ordered PtNiSi<sub>0.5</sub>Ge<sub>1.5</sub> (Pm) by WC (remark: doubtful: it includes the strain energy of another functional's geometry) => formation energy from the elements -0.49 eV atom⁻¹
HfMoS3 (P21/m) by r2SCAN (remark: doubtful: it includes the strain energy of another functional's geometry) => formation energy from the elements -1.30 eV atom⁻¹
Pb<sub>3</sub>HfTi<sub>2</sub>O<sub>9</sub> (P4mm) by LAK => formation energy from the elements -2.76 eV atom⁻¹
β-quartz SiO<sub>2</sub> by LDA (remark: doubtful: it includes the strain energy of another functional's geometry) => formation energy from the elements -3.13 eV atom⁻¹; vs experimental value: SiO2 (phase not stated): formation enthalpy -910.9 kJ/mol (298.15 K, solid)
ordered Mg<sub>0.5</sub>Zn<sub>0.5</sub>O (P-6m2) by PBE => formation energy from the elements -2.00 eV atom⁻¹
VNbCSi (R3m) by PBE (remark: doubtful: it includes the strain energy of another functional's geometry) => formation energy from the elements -0.43 eV atom⁻¹
Hf<sub>6</sub>TaC<sub>7</sub> (C2/m) by PBE => formation energy from the elements -0.98 eV atom⁻¹
ordered GaP<sub>0.625</sub>As<sub>0.375</sub> (Pm) by revPBE => formation energy from the elements -0.38 eV atom⁻¹
NaMg<sub>14</sub>Nb (P-6m2) by WC (remark: doubtful: it includes the strain energy of another functional's geometry) => formation energy from the elements 0.11 eV atom⁻¹
La<sub>2</sub>Ag<sub>4</sub>MgIn (P4/mmm) by revPBE (remark: doubtful: it includes the strain energy of another functional's geometry) => formation energy from the elements -0.28 eV atom⁻¹
CeLaTa<sub>2</sub>S<sub>2</sub> (P4mm) by LDA (remark: doubtful: it includes the strain energy of another functional's geometry) => formation energy from the elements -0.80 eV atom⁻¹
Ca<sub>3</sub>P<sub>2</sub>As<sub>4</sub>I<sub>4</sub> (P3m1) by PBEsol (remark: doubtful: it includes the strain energy of another functional's geometry) => formation energy from the elements -0.30 eV atom⁻¹
Mo2Re2ZnAl (Cm) by PBE (remark: doubtful: it includes the strain energy of another functional's geometry) => formation energy from the elements -0.03 eV atom⁻¹
ordered BaZr<sub>0.5</sub>Hf<sub>0.5</sub>O<sub>3</sub> (P4/mmm), relaxed from Pmmm by vdW-DF-cx (remark: doubtful: it includes the strain energy of another functional's geometry) => formation energy from the elements -3.73 eV atom⁻¹
HfZr3S8 (Pm) by LDA (remark: doubtful: it includes the strain energy of another functional's geometry) => formation energy from the elements -1.72 eV atom⁻¹
RuCo3Ni (R3m) by PBEsol => formation energy from the elements 0.12 eV atom⁻¹
NbP (P-6m2) by PBEsol => formation energy from the elements -1.09 eV atom⁻¹
ordered Si<sub>0.5</sub>Ge<sub>0.125</sub>Sn<sub>0.375</sub> (P2) by r2SCAN => formation energy from the elements 0.14 eV atom⁻¹
In<sub>2</sub>GaSb<sub>3</sub> (Imm2) by LDA (remark: doubtful: it includes the strain energy of another functional's geometry) => formation energy from the elements -0.07 eV atom⁻¹
ZrWO<sub>5</sub> (I4mm) by LDA => formation energy from the elements -2.86 eV atom⁻¹
ordered AlSb<sub>0.5</sub>As<sub>0.5</sub> (Pmn2<sub>1</sub>) by MACE-MPA-0 (machine-learned potential) => formation energy from the elements -0.30 eV atom⁻¹
ScNi<sub>5</sub> (P6/mmm) by PBE => formation energy from the elements -0.29 eV atom⁻¹
NbVN<sub>2</sub> (Pmm2) by PBE (remark: doubtful: it includes the strain energy of another functional's geometry) => formation energy from the elements -1.17 eV atom⁻¹
MnCo<sub>6</sub> (Cmcm) by MS2 (remark: doubtful: it includes the strain energy of another functional's geometry) => formation energy from the elements 0.21 eV atom⁻¹
RuIr<sub>3</sub>GeSi<sub>3</sub> (R3) by LDA => formation energy from the elements -0.49 eV atom⁻¹
Nb<sub>3</sub>VCN<sub>3</sub> (Pmm2) by PBE => formation energy from the elements -0.89 eV atom⁻¹
CrTiNbN<sub>3</sub> (P3m1) by PBEsol (remark: doubtful) => formation energy from the elements -1.12 eV atom⁻¹
La<sub>4</sub>Y<sub>2</sub>O<sub>9</sub> (R3) by r2SCAN (remark: doubtful: it includes the strain energy of another functional's geometry) => formation energy from the elements -3.71 eV atom⁻¹
MoV<sub>3</sub>O<sub>8</sub> (C2/m) by PBEsol => formation energy from the elements -2.33 eV atom⁻¹
wurtzite CdS by LDA => formation energy from the elements -0.67 eV atom⁻¹; vs experimental value: formation enthalpy -161.9 kJ/mol (greenockite, 298.15 K)
Sn<sub>2</sub>BiNbO<sub>6</sub> (P4/mmm) by PBEsol => formation energy from the elements -1.41 eV atom⁻¹
NbSiC<sub>2</sub> (P3m1) by WC (remark: doubtful: it includes the strain energy of another functional's geometry) => formation energy from the elements 0.06 eV atom⁻¹